PET-MAD-S 1.6 (machine-learned potential) predicts that Ti2HfN3 (No. 139) has a bulk modulus K of 239 GPa.

Stillinger-Weber (force field) predicts that Cd10Se8TeS (No. 21) has a bulk modulus K of 53 GPa.

PET-OMat-S (machine-learned potential) predicts that NiIrSi2 (No. 31) has a bulk modulus K of 186 GPa.

PET-OMAD-S (machine-learned potential) gives SnSi3Ge4 (No. 215) a bulk modulus K of 67 GPa.

DFT-PBEsol predicts that cubic perovskite ZrBaO3 has a bulk modulus K of 163 GPa.

DFT-PBEsol predicts that Na2HF (No. 123) has a bulk modulus K of 36 GPa.

PET-MAD-S 1.6 (machine-learned potential) predicts that Sc2AlIn3N6 (C2/m) has a bulk modulus K of 207 GPa.

PBE+D3(BJ) gives W2S3Te (No. 31) a bulk modulus K of 59 GPa.

SevenNet-l3i5 (machine-learned potential) predicts that Nb4LiNa3O12 (No. 146) has a bulk modulus K of 76 GPa.

DFT-PBEsol predicts that Zn4MgS5 (No. 82) has a bulk modulus K of 74 GPa.

SevenNet-0 (machine-learned potential) gives Hf2CN (No. 123) a bulk modulus K of 256 GPa.

SevenNet-l3i5 (machine-learned potential) predicts that SnCa3Hf4O12 (Im-3) has a bulk modulus K of 167 GPa.

GFN1-xTB (tight binding) gives Ga5In2P5As2 (No. 160) a bulk modulus K of 68 GPa.

PET-OMAD-S (machine-learned potential) predicts that Ba4I7Cl (No. 6) has a bulk modulus K of 21 GPa.

MACE-MPA-0+D3(BJ) (machine-learned potential) gives GaIn5As6 (No. 6) a bulk modulus K of 58 GPa.

DFT-r2SCAN gives zinc-blende CdSe a bulk modulus K of 52 GPa. Experimentally, CdSe (P63mc) has a bulk modulus of 55 GPa.